Q: What does r2SCAN meta-GGA give for Se substituting for Sb (site 2 of 8) in InGa4Al3Sb8 (Cm) (1 in 24) (remark: doubtful)?
A: The substitution energy is -0.39 eV.

Q: What does r2SCAN meta-GGA give for a neutral V_La center in monoclinic calcium lanthanum nitride (CaLaN4) (C2) (24 atoms per supercell)?
A: The average nearest-neighbor outward relaxation at the defect site is 0.078 Å and the maximum change in position of a host atom is 0.164 Å.

Q: What does PET-OMat-S (machine-learned potential) give for tetragonal Mo3WCo2Ni8Cu2 (I4/mmm)?
A: The aggregate shear-wave velocity VS is 2.494 km/s and the ΘD (elastic) is 365.0 K.

Q: What does GGA-PBEsol give for tetragonal copper tantalum niobium selenide (Cu6TaNbSe8) (I-4m2)?
A: The calculated max. energy gap near EF is 1.421 eV and the calculated E_gap (HOMO-LUMO) is 1.421 eV.

Task: estimate the BEEF-vdW result for rhombohedral Ta4C2N(11-20) (R-3m) (6.2 Å thick film).
Answer: WF 4.02 eV

Task: estimate the MACE-MPA-0 (machine-learned potential) result for hexagonal close-packed elemental barium(10-10) (7.5 Å thick film).
Answer: surface energy per unit area 0.25 J/m^2

Task: estimate the MACE-MPA-0 (machine-learned potential) result for rhombohedral vanadium chromium germanide (V3Cr3Ge2) (R32).
Answer: volume per atom 12.7 A^3/atom

Task: estimate the r2SCAN meta-GGA result for a neutral Al-on-Ru antisite (next to 8 Al) in TiRu3Al2 (P4/mmm) (24-atom cell).
Answer: electronic density of states near the Fermi level (within about 0.4 eV) 0.397 states/eV per atom

Task: estimate the GGA-PBEsol result for a P_C center (site 1 of 4) in tetragonal hafnium titanium carbide (Hf7TiC8) (P4/mmm) (sublattice concentration 1/16).
Answer: electronic density of states near the Fermi level (within about 0.4 eV) 0.164 states/eV per atom

Q: What does r2SCAN meta-GGA give for a neutral Co vacancy in ScCoGa3 (Pm-3m) (30-atom cell)?
A: The average nearest-neighbor outward relaxation at the defect site is 0.000 Å and the maximum change in position of a host atom is 0.021 Å.

Task: estimate the HSE03 result for a N_O center (5-fold site) in alpha-sodium monouranate (12.5% N doping).
Answer: calculated max. energy gap near EF 1.443 eV, calculated E_gap (HOMO-LUMO) 1.310 eV and largest local magnetic moment (spin contribution) 0.382 μ_B

Task: estimate the GGA-PBEsol result for a neutral Cu_i center in orthorhombic K2CuPbN6O12 (Fmmm) (44 atoms per supercell).
Answer: maximum change in position of a host atom 0.556 Å